Computed values

- amorphous phase of InGaZnO4 (270 K/ps quench), metal with a share of the trapped electrons at an O vacancy holding one H (charge -1; with two electrons trapped on metals): r2SCAN ΔSCF (remark: not checked against measurements; a learned potential made the glass; without the cell's charged background, about 0.2 eV higher per unit of positive charge; most sites may ionize in a larger cell; some sites aren't minima in HSE06; most sites include a lasting rearrangement of the glass; most sites are probably less stable than at charge +1) core-level In 3d binding-energy shift (relative to its element's mean in the defect-free film, mean over 28 sites where that is In) -0.35 eV, core-level In 3d binding-energy shift (relative to its element's mean in the defect-free film, lowest of 28 sites where that is In) -0.99 eV, core-level In 3d binding-energy shift (relative to its element's mean in the defect-free film, highest of 28 sites where that is In) 0.43 eV, core-level In 3d binding-energy shift (relative to its element's mean in the defect-free film, mean over the 10 sites where it's bonded to 3 O) -0.31 eV, core-level In 3d binding-energy shift (relative to its element's mean in the defect-free film, mean over the 9 sites where it's bonded to 4 O) -0.41 eV, core-level In 3d binding-energy shift (relative to its element's mean in the defect-free film, mean over the 7 sites where it's bonded to 5 O) -0.46 eV
- am-In2O3, In atom (with a share of the trapped electrons; neighbours O at 2.15, 2.20, 2.21 and 2.29 Å; nearest metal In at 2.78 Å; 3.07 Å from the defect) at interstitial H (charge -1; as a hydroxyl; nearest metals In at 2.5 Å, In at 2.6 Å, In at 2.7 Å, In at 2.9 Å and In at 3.0 Å): HSE06 ΔSCF on r2SCAN geometries (remark: not checked against measurements; a learned potential made the glass; it may ionize in a larger cell; metals trap two of the electrons, and in HSE06 such forms are almost never as stable as charge +1; without the cell's charged background, about 0.2 eV higher per unit of positive charge) core-level In 3d binding-energy shift (relative to its element's mean in the defect-free film) -0.31 eV
- cubic InP in F-43m, bismuth replacing indium (Bi_In), charge 0, atom: In with 4 P at 2.54 to 2.56 Å, 4.2 Å from the defect: PBEsol ΔSCF on r2SCAN geometries (remark: such values missed their lab check, which had only other elements; one k-point can split like atoms by about 0.3 eV) core-level In 3d binding-energy shift (relative to the perfect crystal) -0.01 eV
- amorphous indium gallium zinc oxide with an atomic ratio of In:Ga:Zn = 3:2:1, In atom (with a share of the trapped electrons; neighbours O at 2.13, 2.19, 2.21, 2.28 and 2.41 Å; nearest metal Ga at 2.63 Å; 1.92 Å from the defect) at an O vacancy (charge 0; the missing O was bonded to 1 In and 2 Ga; nearest metals Ga at 1.5 Å, In at 1.9 Å, Ga at 2.2 Å, Ga at 3.4 Å and Ga at 3.5 Å): r2SCAN ΔSCF (remark: not checked against measurements; a learned potential made the glass) core-level In 3d binding-energy shift (relative to its element's mean in the defect-free film) -0.58 eV